Computed values

- wurtzite GeC [P63mc], (10-10) surface, 14.1 Å film, hydrogen-capped: DFT (r2SCAN) calculated smallest direct gap 2.875 eV